Computed values

formula & symmetry & case & functional & remark & result \\
\hline
ordered PbZr$_{0.6}$Ti$_{0.4}$O$_{3}$ & Cm & uniaxial strain ∥ [100]: +2%, transverse dimensions constant & PET-OMAD-S (machine-learned potential) & - & energy relative to the unstrained cell 3.086 meV/atom; uniaxial stress, positive in tension 3.439 GPa \\
LiCuS$_{2}$ & Pnnm & -1.5% (010) biaxial strain & vdW-DF2 & - & energy relative to the unstrained cell 1.980 meV/atom; mean in-plane stress, positive in tension -1.163 GPa \\
Sc$_{3}$InAl$_{2}$N$_{6}$ & Cm & -1.5% (001) biaxial strain & DFT-PBEsol & - & energy relative to the unstrained cell 7.710 meV/atom; mean in-plane stress, positive in tension -8.072 GPa \\
PtPdNi$_{2}$Si$_{4}$ & Pm & +2% (001) biaxial strain & MACE-MPA-0 (machine-learned potential) & - & energy relative to the unstrained cell 7.035 meV/atom; mean in-plane stress, positive in tension 3.983 GPa \\
CdGeAs2 & Aem2 & +1.6% biaxial strain in the (100) plane, other dimensions held & DFT-r2SCAN & - & energy relative to the unstrained cell 5.309 meV/atom; mean in-plane stress, positive in tension 2.081 GPa \\
Ga$_{5}$AlP$_{3}$As$_{3}$ & Pmm2 & ε_[001] = +1%, uniaxial & GFN1-xTB (tight binding) & - & energy relative to the unstrained cell 0.446 meV/atom; uniaxial stress, positive in tension 0.635 GPa \\
In6AlAs7 & Cm & +1.6% uniaxial strain along [100] & DFT-r2SCAN & - & energy relative to the unstrained cell 1.312 meV/atom; uniaxial stress, positive in tension 0.965 GPa \\
MnS & R$\bar{3}$m & -3.6% (0001) biaxial strain & SevenNet-0 (machine-learned potential) & - & energy relative to the unstrained cell 16.14 meV/atom; mean in-plane stress, positive in tension -4.501 GPa \\
CdMg3S2Se2 & Cmm2 & +1.5% biaxial strain in the (001) plane, other dimensions held & DFT-PBE & - & energy relative to the unstrained cell 3.841 meV/atom; mean in-plane stress, positive in tension 1.550 GPa \\
InGa5SbAs5 & P3m1 & +2% biaxial strain in the (0001) plane & DFT-r2SCAN & - & energy relative to the unstrained cell 8.225 meV/atom; mean in-plane stress, positive in tension 2.686 GPa \\
GeSi$_{2}$N$_{4}$ & P2$_{1}$/m & ε_[001] = +1%, uniaxial & SevenNet-0 (machine-learned potential) & - & energy relative to the unstrained cell 0.942 meV/atom; uniaxial stress, positive in tension 2.696 GPa \\
Ag$_{5}$NiSn$_{2}$ & Pmm2 & ε_[100] = +1%, uniaxial & DFT (LDA) & doubtful & energy relative to the unstrained cell 0.686 meV/atom \\
ordered In$_{0.5}$Ga$_{0.5}$As$_{0.5}$Sb$_{0.5}$ & Cm & +3% biaxial strain parallel to (010), zero out-of-plane strain & PET-OMat-S (machine-learned potential) & - & energy relative to the unstrained cell 16.84 meV/atom; mean in-plane stress, positive in tension 2.807 GPa \\
Fe2AlO4 spinel & Fd-3m & +1.5% biaxial strain in the (111) plane & CHGNet 0.3.0 (machine-learned potential) & doubtful: the cells may differ in a second way, such as a distortion that only some of them made, so their differences needn't come from the stated change & energy relative to the unstrained cell -2.290 meV/atom; mean in-plane stress, positive in tension 2.170 GPa \\
BaCdPF & P4/nmm & +4.5% (001) biaxial strain & MACE-MPA-0 (machine-learned potential) & - & energy relative to the unstrained cell 21.23 meV/atom; mean in-plane stress, positive in tension 2.982 GPa \\
zinc-blende GaSb & F-43m & +0.8% uniaxial strain along [001] & DFT-r2SCAN & - & energy relative to the unstrained cell 0.367 meV/atom; uniaxial stress, positive in tension 0.507 GPa \\
InGa$_{2}$P$_{3}$ & P3m1 & uniaxial strain ∥ [0001]: -3%, transverse dimensions constant & PET-OMat-S (machine-learned potential) & - & energy relative to the unstrained cell 9.408 meV/atom; uniaxial stress, positive in tension -4.478 GPa \\
C & - & freestanding sheet, under an in-plane biaxial strain of +2.4% & DFT-PBE & - & energy relative to the unstrained cell 36.70 meV/atom; mean in-plane stress, positive in tension 8.805 N/m \\
ordered PbS$_{0.5}$Se$_{0.5}$ & P4/mmm & +2.4% (110) biaxial strain & DFT-r2SCAN & - & energy relative to the unstrained cell 12.78 meV/atom; mean in-plane stress, positive in tension 2.953 GPa \\
scheelite-type NaO$_{4}$I & I4$_{1}$/a & +1.5% (001) biaxial strain & optB88-vdW & - & energy relative to the unstrained cell 1.482 meV/atom; mean in-plane stress, positive in tension 1.073 GPa \\
Cd$_{3}$SeTe$_{2}$ & P3m1 & ε_[0001] = -2.4%, uniaxial & DFT-PBEsol & - & energy relative to the unstrained cell 3.004 meV/atom; uniaxial stress, positive in tension -1.167 GPa \\
LiAg$_{3}$O$_{2}$ & Ibam & +2.25% biaxial strain parallel to (001), zero out-of-plane strain & PET-OMAD-S (machine-learned potential) & - & energy relative to the unstrained cell 6.821 meV/atom; mean in-plane stress, positive in tension 3.370 GPa \\
rock-salt HfC & Fm$\bar{3}$m & ε_[001] = +1%, uniaxial & SevenNet-l3i5 (machine-learned potential) & - & energy relative to the unstrained cell 1.719 meV/atom; uniaxial stress, positive in tension 4.314 GPa \\
2H-Ge & - & +1.5% biaxial strain parallel to (0001), zero out-of-plane strain & SevenNet-l3i5 (machine-learned potential) & - & energy relative to the unstrained cell 4.114 meV/atom; mean in-plane stress, positive in tension 1.762 GPa \\
NiSi$_{2}$ & Fm$\bar{3}$m & ε_[001] = +2.4%, uniaxial & PET-OMat-S (machine-learned potential) & - & energy relative to the unstrained cell 1.835 meV/atom; uniaxial stress, positive in tension 1.828 GPa \\
CdZnSnO$_{4}$ & Pmma & +1.6% (001) biaxial strain & SevenNet-0 (machine-learned potential) & - & energy relative to the unstrained cell 3.548 meV/atom; mean in-plane stress, positive in tension 2.644 GPa \\
antifluorite K$_{2}$O & - & uniaxial strain ∥ [111]: +1.6%, transverse dimensions constant & PET-OMAD-S (machine-learned potential) & - & energy relative to the unstrained cell 0.607 meV/atom; uniaxial stress, positive in tension 0.549 GPa \\
ZnNi$_{3}$O$_{4}$ & R$\bar{3}$m & +2% (0001) biaxial strain & rigid-ion Morse (force field) & - & energy relative to the unstrained cell 8.470 meV/atom; mean in-plane stress, positive in tension 7.167 GPa \\
MnNi$_{3}$ & Pm$\bar{3}$m & +1.6% (110) biaxial strain & MEAM (force field) & - & energy relative to the unstrained cell 5.329 meV/atom; mean in-plane stress, positive in tension 4.652 GPa \\
ordered GeSe$_{0.5}$Te$_{0.5}$ & Cm & +2% (010) biaxial strain & DFT-PBEsol & - & energy relative to the unstrained cell 5.217 meV/atom; mean in-plane stress, positive in tension 1.723 GPa \\
PtSSe & - & freestanding sheet, under an in-plane biaxial strain of +1.5% & MACE-MPA-0 (machine-learned potential) & - & energy relative to the unstrained cell 4.658 meV/atom; mean in-plane stress, positive in tension 1.292 N/m \\
ordered Sn$_{0.3}$Si$_{0.7}$ & R3m & -2.4% biaxial strain parallel to (0001), zero out-of-plane strain & DFT-PBEsol & - & energy relative to the unstrained cell 15.46 meV/atom; mean in-plane stress, positive in tension -4.461 GPa \\